{"compound": "SiCl3CH3_ads on ruthenium (0001)", "method": "optB88-vdW//rev-vdW-DF2", "remark": "the same calculation in rev-vdW-DF2 missed its lab check on binding energies", "ΔG_ads (harmonic approximation, 200 °C, 10 Pa) [eV]": 0.50, "ΔG_ads (harmonic approximation, 300 °C, 10 Pa) [eV]": 0.74, "ΔG_ads (harmonic approximation, 400 °C, 10 Pa) [eV]": 0.98}
{"compound": "low-density amorphous InGaZnO4 (5.53 g/cm³)", "system": "O atom (bonded to 1 Ga and 2 Zn; 2.54 Å from the defect) at an O vacancy holding one H (charge -1; as H on metal; the missing O was bonded to 1 Ga and 2 Zn; nearest metals Zn at 1.8 Å, Zn at 2.5 Å, Ga at 2.7 Å, Zn at 3.4 Å and Ga at 3.8 Å)", "method": "r2SCAN", "remark": "such values missed their lab check; a learned potential made the glass; metals trap two of the electrons, and in HSE06 such forms are almost never as stable as charge +1", "¹⁷O C_Q [MHz]": 4.43, "asymmetry parameter η of the electric field gradient tensor": 0.06}
{"compound": "intermediate species in Hf–O bond rupture via H3PO4 attack on Hf(OH)3-OHf(OH)3 (a molecular model of HfO2) in aqueous medium", "system": "3 further explicit waters, etchant at 1 mol/L, a path on which the metal first binds the new group; at this point: with the bond whole and a new group other than water on the metal", "method": "ωB97M-V/SMD//B3LYP-D4", "Hf-O WBO (bond to leaving group)": 0.49, "central Hf atomic charge (IAO) [e]": 1.74, "IAO charge on the leaving O [e]": -0.79}
{"compound": "rearranged, otherwise clean β-Ga2O3(010) slab with HCl adsorbed at an areal density of 10.2 nm⁻²", "system": "1.37 nm² cell", "method": "r2SCAN+rVV10", "remark": "a rebuilt layer, which a real surface needn't reach", "VBM of the upper half of the slab vs. vacuum [eV]": -7.93, "CBM of the slab's upper half vs. vacuum [eV]": -3.97}
{"compound": "m-ZrO2", "system": "vacancy-germanium pair (v_O–Ge_Zr), charge +2, on the O site with 3 Zr at 2.05 to 2.16 Å, atom: Ge with 5 O at 1.81 to 2.23 Å, part of the defect", "method": "HSE06 ΔSCF on r2SCAN geometries", "remark": "such values missed their lab check", "Ge 2p BE shift referenced to the germanium-on-zirconium defect with charge 0 [eV]": 0.61}
{"compound": "gas-phase dissociative electron attachment e⁻ + SnEt2Cl2 → SnEt2Cl + Cl⁻", "method": "ωB97M-V//ωB97X-D3(BJ)", "remark": "not checked against measurements", "thermochemical reaction threshold ΔE(0 K) [eV]": 0.50}
{"compound": "polar dissociation of an isolated TaH2F molecule to TaH2⁺ and F⁻ by electron impact", "method": "ωB97M-V//ωB97X-D3(BJ)", "remark": "not checked against measurements", "thermochemical reaction threshold ΔE(0 K) [eV]": 10.91}
{"compound": "(111)-oriented TiN with O on every N site of the next growth layer and H attached to one of every three such O atoms", "system": "C atom (in C6H19N2Si, which has no bond to the surface; bonded to 3 H and Si; C-Si 1.87 Å) of reacted SiMe2(NMe2)2 (turned into C6H19N2Si (with H from the slab, with no bond to the surface)), coverage 1.08 per nm²", "method": "r2SCAN+rVV10", "remark": "an idealized termination; other products may be lower", "bond length d(C-H) [angstrom]": 1.09, "perpendicular height above the outermost heavy atom of the adsorbate-free substrate [angstrom]": 5.2}